DFT results

## amorphous In-Ga-Zn oxide (In:Ga:Zn = 1:3:6), O atom (bonded to 1 Ga and 3 Zn; 2.84 Å from the defect) at interstitial H (charge -1; as H on metal; nearest metals Ga at 1.6 Å, Ga at 2.3 Å, Zn at 2.6 Å, Zn at 3.1 Å and Zn at 3.3 Å)
r2SCAN results
remark: such values missed their lab check; a learned potential made the glass; usually not the lowest form at this charge
¹⁷O quadrupolar coupling constant C_Q: 3.03 MHz
electric field gradient asymmetry parameter: 0.70

## an interstitial O2 molecule in amorphous InGaZnO4 of low density (5.24 g/cm³)
HSE06 results
remark: a learned potential made the glass; not checked against measurements, and a related check on crystals missed
s.d. of the 0/-2 charge transition level (CTL) among sites beside voids: 0.19 eV
s.d. of the 0/-1 charge transition level (CTL) among sites beside voids: 0.29 eV
s.d. of the -1/-2 charge transition level (CTL) among sites beside voids: 0.30 eV

## the reaction BC* → B* + C* on Al/Ni-terminated NiAl(110)
r²SCAN+rVV10//rev-vdW-DF2 results
remark: not checked against measurements
energy change of the surface reaction, each species adsorbed on its own: -0.11 eV

## Mo3Si in Pm-3n, O trapped at a vacancy of Mo
r²SCAN+rVV10 on rescaled r²SCAN geometries results
remark: not checked against measurements
base-10 logarithm of the number of vacancies per host atom needed to bind half of the oxygen atoms at 100 °C: -30.5
base-10 logarithm of the number of vacancies per host atom needed to bind half of the oxygen atoms at 400 °C: -17.2
base-10 logarithm of the number of vacancies per host atom needed to bind half of the oxygen atoms at 800 °C: -11.1

## SiO$_2$/Si$_{0.75}$Ge$_{0.25}$(001) strained to Si, O vacancy with added F (charge 0; spin moment 1 μB; 3.8 Å into the amorphous SiO2 from the interface; nearest its centre are Si at 0.6 Å, O at 1.3 Å and O at 1.4 Å) in a stack
PBEsol on HSE06 geometries results
remark: atoms' shifts narrowly missed their lab check; one small model of the interface; the alloy is an ordered stand-in
defect-induced initial-state Si 2p core-level shift for one atom 4.3 Å from the defect center: -0.01 eV
defect-induced initial-state O 1s core-level shift for one atom 4.5 Å from the defect center: -0.09 eV
defect-induced initial-state O 1s core-level shift for one atom 4.7 Å from the defect center: -0.10 eV
defect-induced initial-state Si 2p core-level shift for one atom 5.0 Å from the defect center: -0.04 eV
defect-induced initial-state Ge 2p core-level shift for one atom 5.0 Å from the defect center: 0.04 eV

## ZrO$_2$ + 6.25 at.% Si (cation basis), orthorhombic Pbca, antipolar, epitaxially strained to the (001) plane of the polar phase at +1% biaxial strain, in its own lowest-energy orientation, single Zr$_{30}$Si$_2$O$_{64}$ SQS
r²SCAN+rVV10 results
Q$_{Bader}$(Si), mean: 3.27 e
Q$_{Bader}$(Zr), mean: 2.69 e
Q$_{Bader}$(O), mean: -1.36 e

## gas-phase reaction Ti(CF3)(OMe)3 → Ti(OMe)3 + CF3
PBE0-D3(BJ) results
Ti-C bond length to the leaving ligand in the reactant: 2.158 Å
total Mayer-Wiberg bond order to the leaving ligand: 0.69
relaxed force constant (1/compliance constant) of the scissile bond: 178 N/m
Bader fragment charge of the leaving ligand before dissociation: -0.59 e
ΔE$_{elec}$ for dissociation into unrelaxed fragments: 298 kJ mol⁻¹

## Ga/Gd co-substituted wurtzite AlN with cation-site fractions of 12.5% Ga and 12.5% Gd, zero stress, single Al$_{36}$Ga$_6$Gd$_6$N$_{48}$ SQS, monodomain state
LDA results
remark: not checked against measurements
piezoelectric coefficient e$_{33}$: 1.64 C/m2
piezoelectric coefficient e$_{31}$: -0.66 C/m2
piezoelectric coefficient e$_{15}$: -0.44 C/m2
e$_{31}$,eff of a substrate-clamped thin film: -1.32 C/m2

## gaseous c-C5HF7⁺, doublet, cation of: 1,3,3,4,4,5,5-heptafluorocyclopentene
ωB97X-D3(BJ) results
total Hirshfeld charge of the CH moiety: 0.30 e
least positive Hirshfeld partial charge on a single carbon atom bearing no hydrogen: 0.15 e
maximum partial charge (Hirshfeld) on one C with no bonded H neighbors: 0.26 e
lowest F Hirshfeld atomic charge: -0.03 e
highest q$_{Hirshfeld}$ among the F atoms: 0.11 e
Hirshfeld spin density on the CH group: 0.48

## Sb_Si substitutional defect at the (011) twin boundary in MnP-type NiSi, solute replacing Si at 2.0 Å from the GB plane, coverage of 1 atom per 0.66 nm²
r2SCAN results
remark: not checked against measurements
bulk-to-segregation-site energy difference for the solute, substitutional in bulk NiSi as reference (negative = exothermic segregation): -0.08 eV

## outward diffusion of H at the Cu(111) surface, 2.0 H atoms/nm², from its most stable site up to 2.15 Å deep to that on the surface
r²SCAN+rVV10 on rescaled rev-vdW-DF2 geometries results
overall ΔE‡ (no ZPE correction): 0.05 eV

## C on Se's site in free-standing monolayer 1T-HfSe2
r²SCAN+rVV10 results
remark: such values missed their lab check
E(2+/+) - E$_{VBM}$: -0.33 eV
E$_{CBM}$ - E(2+/+): 1.28 eV
absolute (+2/+1) transition level (vacuum level = 0): -6.22 eV

## sapphire (Al$_2$O$_3$), interstitial oxygen, charge -2, C2 symmetry, local vibrational mode: the highest of 2
r2SCAN results
remark: its lab check passed, but had no case like this
harmonic frequency: 982 1/cm
harmonic vibrational frequency (80-site supercell, single k-point): 980 1/cm
harmonic LVM frequency with the defect's ¹⁶O replaced by ¹⁸O: 972 1/cm

## transfer of one fluorine atom from adsorbed Mo(NH$_3$)F$_2$ to the Mo/N-terminated β-Mo$_2$N(001) surface to leave adsorbed Mo(NH$_3$)F
rev-vdW-DF2 results
Mo–F distance in the transition state, breaking bond: 2.88 Å
transition-state imaginary-mode wavenumber with immobile slab atoms, sign dropped: 80 1/cm
net adsorbate charge at the transition state from Bader analysis: -0.70 e
ZPVE correction to the forward barrier height: -0.02 eV

## the gas-phase reaction Si(NMe2)3(OtBu) → Si(NMe2)3(OH) + Me2C=CH2
transition-state theory on ωB97M-V//PBE0-D3(BJ) results
remark: not checked against measurements
log10 k$_{uni}$ (s⁻¹) in the high-pressure limit at 200 °C: -12.5
log10 k$_{uni}$ (s⁻¹) in the high-pressure limit at 300 °C: -7.9
log10 k$_{uni}$ (s⁻¹) in the high-pressure limit at 400 °C: -4.6

## the reaction PF3* → PF2* + F* on Si-terminated CoSi2(111)
harmonic transition-state theory on rev-vdW-DF2 results
remark: this method missed its lab check on barriers
lg(k$_{fwd}$/s⁻¹) at 200 °C: 2.7
lg(k$_{fwd}$/s⁻¹) at 300 °C: 4.4
lg(k$_{fwd}$/s⁻¹) at 400 °C: 5.7
log10 of the reverse reaction rate per site in s⁻¹ at unit coverages and 300 °C: 4.5
log10 of the probability of reaction per surface impingement from the gas at 300 °C: -2.5

## bixbyite In$_2$O$_3$, V_In, In site with S$_6$ symmetry, charge state -3, free-carrier scattering neglected
PBEsol (partly with r²SCAN force constants) + T-matrix and Boltzmann transport results
remark: the same calculation in r2SCAN missed its lab check on dopants that give free carriers; the defect's scattering is probably a little low; a lower structure may have been missed; this charge state may not be the stable one
defect density threshold for 10% suppression of κ$_{ph}$ at room temperature: 1.9e+19 cm⁻³
defect density threshold for 50% suppression of κ$_{ph}$ at room temperature: 2.9e+20 cm⁻³

## H-covered Si(001)-2×1, strained by +1.5% in its plane, neutral Ge atom on Si's site, 2.44 nm² cell
HSE06-D3(BJ)//r²SCAN+rVV10 results
remark: r2SCAN+rVV10 missed its lab check
segregation energy from layer 9 to layer 6, negative if favorable: 0.00 eV

## an isolated pair of neutral C and O atoms, lowest electronic state found, head-on collision, by centre-of-mass energy
scalar-relativistic ωB97M-V results
remark: not checked against measurements
classical turning point at 1000 eV: 0.2164 Å
classical turning point at 3000 eV: 0.1175 Å

## gas-phase reaction HfCpCl3 + Si(OCH3)(OSiH3)3 → Hf(OSi(OSiH3)3)CpCl2 + CH3Cl, second reactant: a molecular model of a methoxy group; surface modeled: silica
transition-state theory with Eckart tunneling on PBE0-D3(BJ)//ωB97X-D3(BJ) results
remark: not checked against measurements
decadic logarithm of the reaction rate constant in cm³ per molecule per second at 100 °C in the high-pressure limit: -44.4
decadic logarithm of the reaction rate constant in cm³ per molecule per second at 200 °C in the high-pressure limit: -38.8
decadic logarithm of the reaction rate constant in cm³ per molecule per second at 300 °C in the high-pressure limit: -35.1
decadic logarithm of the reaction rate constant in cm³ per molecule per second at 400 °C in the high-pressure limit: -32.4

## gas-phase reaction AlH3(NMe3) + H2O → AlH2(OH)(NMe3) + H2
PBE0-D3(BJ) results
remark: not checked against measurements
heat of reaction at 298 K (ΔH, negative if exothermic): -112.2 kJ mol⁻¹
reaction entropy at 298 K and 1 bar: -13 J/(mol K)

## amorphous indium gallium zinc oxide with an atomic ratio of In:Ga:Zn = 3:1:2, O atom (bonded to 2 In and 1 Zn at 1.95 to 2.08 Å), non-defective cell, melt-quench realization 7
LAK on r²SCAN geometries results
remark: such values missed their lab check; a learned potential made the glass
¹⁷O quadrupolar coupling constant C_Q: 3.07 MHz

## electron-impact fragmentation of MoO$_2$(OH) gas into the cation MoO(OH)⁺ and the atomic anion O⁻
CCSD(T)//ωB97X-D3(BJ) results
remark: not checked against measurements; some of this molecule's thresholds have a large triples correction
thermodynamic threshold (T = 0 K): 12.99 eV

## the reaction MoO2Cl2* + SiH3* → MoO2Cl* + SiH3Cl* on Si-terminated Mo5Si3(110)
rev-vdW-DF2 results
Mo–Cl distance in the transition state, breaking bond: 2.59 Å
Cl–Si distance in the transition state, forming bond: 2.56 Å
transition-state imaginary-mode wavenumber with immobile slab atoms, sign dropped: 66 1/cm
net adsorbate charge at the transition state from Bader analysis: -2.07 e
ZPVE correction to the forward barrier height: -0.06 eV